Simulation summary

An O atom (bonded to C and Ru, and to 2 Mo of the surface) of intact adsorbed Ru(acac)3 on pristine Mo(110) (coverage = 0.65/nm2) was studied in r2SCAN+rVV10 (remark: partly dissociated, with a bond stretched by over 18%; at best metastable, as a reacted form is lower), where its length of the O–C bond equals 1.42 Å, its length of the O–Ru bond equals 2.32 Å, its length of the shortest bond from oxygen to surface molybdenum equals 2.17 Å, its longest O–Mo bond length to the surface equals 2.20 Å and its height along the surface normal, measured from the adsorbate-free slab's topmost heavy atom equals 1.8 Å. A Ga atom (bonded to 4 O; to 5 O without the defect; 3.87 Å from the defect) at an O vacancy (charge +2; the missing O was bonded to 2 Ga and 1 Zn; nearest metals Ga at 1.8 Å, Zn at 2.4 Å, Ga at 2.5 Å, Ga at 3.2 Å and Ga at 3.5 Å) in amorphous Ga-Zn-O with Ga:Zn = 5:1 was studied in LAK on r2SCAN geometries (remark: such values missed their lab check; a learned potential made the glass; the sign means little, as η is near 1), where its ⁷¹Ga QCC (C_Q) equals -25.0 MHz. the product complex of the gas-phase ligand exchange ZrF4 + TiCl4 → ZrClF3 + TiCl3F (singlet) was studied in ωB97X-D3(BJ), where its zirconium–fluorine distance for the bond that the reaction cleaves equals 2.22 Å, its Mayer bond index of the Zr-F bond that the reaction cleaves equals 0.27, its titanium–chlorine distance for the bond that the reaction cleaves equals 4.52 Å, its Mayer bond index of the Ti-Cl bond that the reaction cleaves equals 0.00, its zirconium–chlorine distance for the bond that the reaction forms equals 2.33 Å and its Mayer bond order of the Zr–Cl bond formed in the reaction equals 1.09. the gas-phase oxidative addition Rh(C2H4)Cp + H2S → RhH(C2H4)Cp(SH) was studied in collision theory for hard spheres 5 Å across (remark: not checked against measurements; no saddle was found, and the real rate may be far lower; may be far slower at low pressure), where its base-10 logarithm of an upper limit to the limiting high-pressure rate constant k∞ in cm³ molecule⁻¹ s⁻¹ at 100 °C equals -9.4, its base-10 logarithm of an upper limit to the limiting high-pressure rate constant k∞ in cm³ molecule⁻¹ s⁻¹ at 200 °C equals -9.3, its base-10 logarithm of an upper limit to the limiting high-pressure rate constant k∞ in cm³ molecule⁻¹ s⁻¹ at 300 °C equals -9.3 and its base-10 logarithm of an upper limit to the limiting high-pressure rate constant k∞ in cm³ molecule⁻¹ s⁻¹ at 400 °C equals -9.3.